According to GGA-PBEsol, 3C-SiC (F-43m) has an energy per atom referenced to the P63mc structure of 0.99 meV atom⁻¹.

At the GGA-PBE level, rock-salt ZnS (remark: doubtful: it includes the strain energy of another functional's geometry) shows an energy per atom referenced to the P63mc structure of 319.0 meV atom⁻¹.